Simulation summary

Calculations on the (100) tetragonal As3GaIn2 surface (space group I-4m2, #119) (d_slab = 4.2 Å) with DFT (PBEsol) yield an ionization potential of 5.1 eV.
With optB88-vdW, we obtain for a sheet of BiVC2 (remark: doubtful) an ionization potential of 5.9 eV.
Calculations on the (010) monoclinic AsGa3InPSb2 surface (space group Cm, #8) (d_slab = 8.4 Å) with r2SCAN meta-GGA yield an ionization potential of 5.0 eV.
Calculations on a sheet of Ga2TeSe (space group P-3m1) (1 layer) with PBE+D3 (remark: doubtful) yield an ionization potential of 5.0 eV.
With HSE06@PBE, we obtain for the (111) cubic strontium difluoride surface (space group Fm-3m, #225) (d_slab = 13.5 Å) an ionization potential of 9.5 eV. Experimentally, SrF2 (Fm-3m) has an ionisation energy of 10.96 eV (printed as work function, counted from valence band top).
With DFT-LDA, we obtain for the (110) facet of monoclinic zirconium titanate (ZrTiO4) (space group C2/m, #12) (d_slab = 11.0 Å) an ionization potential of 7.3 eV.
Calculations on the (001) rutile magnesium difluoride surface (space group P42/mnm, #136) (d_slab = 7.5 Å) with PW91 yield an ionization potential of 7.8 eV.
Calculations on the (010) monoclinic CCl2N2Sr2 surface (space group C2/m, #12) (d_slab = 8.5 Å) with revPBE+D3(BJ) yield an ionization potential of 4.7 eV.
Calculations on the (11-20) facet of hexagonal cadmium monosulfide (CdS) (space group P63/mmc, #194) (d_slab = 3.8 Å) with HSEsol yield an ionization potential of 7.0 eV. When CdS (phase not stated) is measured, the ionisation energy is 7.26 eV (photothreshold).
With DFT (PBE), we obtain for the (10-10) surface of 4H-SiC (space group P63mc) (8.0 Å film, hydrogen-capped) an ionization potential of 5.0 eV.
Calculations on the (110) zinc-blende gallium(III) antimonide surface (d_slab = 13.0 Å) with r2SCAN meta-GGA yield an ionization potential of 4.7 eV. When it is measured, the ionisation energy is 4.76 eV (single crystal, (110) face, photoelectric threshold).
With DFT (PBE), we obtain for the (11-20) trigonal AlAsGaN surface (space group P3m1, #156) (d_slab = 5.4 Å) an ionization potential of 5.1 eV.
Calculations on a 2D sheet of monoclinic Ga4S3Se (space group Cm, #8) (1-layer) with rev-vdW-DF2 (remark: doubtful) yield an ionization potential of 6.3 eV.
With PBE+D3, we obtain for the (100) orthorhombic GeO4Si surface (space group Pmn21, #31) (d_slab = 8.3 Å) an ionization potential of 6.8 eV.
Calculations on a sheet of Ge3Si3P4As2 (space group Cm) (1 layer) with PBE+D3(BJ) (remark: doubtful) yield an ionization potential of 5.5 eV.
Calculations on the (0001) trigonal tellurium surface (space group P3121, #152) (d_slab = 6.0 Å) with RPBE+D3 yield an ionization potential of 5.7 eV. In the lab, Te (P3121) shows an ionisation energy of 4.9 eV (photoemission threshold).
With DFT-LDA, we obtain for the (11-20) facet of rhombohedral indium gallium zinc oxide (InGaZnO4) (space group R3m, #160) (d_slab = 8.3 Å) an ionization potential of 6.5 eV.
With r2SCAN meta-GGA, we obtain for the (100) surface of HPbOBr (space group Pnma) (3.6 Å film) an ionization potential of 6.2 eV.
Calculations on a 2D sheet of rhombohedral Bi2GeTe4 (space group R-3m, #166) (2L) with HSE06 hybrid DFT yield an ionization potential of 5.2 eV.
Calculations on the (10-10) surface of wurtzite ZnSe (space group P63mc) (10.5 Å film) with DFT-LDA yield an ionization potential of 5.9 eV. Experimentally, ZnSe (F-43m) has an ionisation energy of 6.76 eV.
With HSE06@PBE, we obtain for the (100) surface of β-Ga2O3 (space group C2/m) (11.8 Å film) an ionization potential of 8.3 eV.
Calculations on the (110) cubic aluminium arsenide surface (d_slab = 22.3 Å) with DFT (PBE) yield an ionization potential of 5.3 eV. In the lab, AlAs (F-43m) shows an ionisation energy of 6 eV.
With HSE03, we obtain for a 2D sheet of monoclinic S4SnZr (space group P2/m, #10) (2L) an ionization potential of 7.1 eV.
Calculations on the (11-20) rhombohedral HgS5Zn4 surface (space group R3m, #160) (d_slab = 5.8 Å) with DFT (PBEsol) yield an ionization potential of 5.9 eV.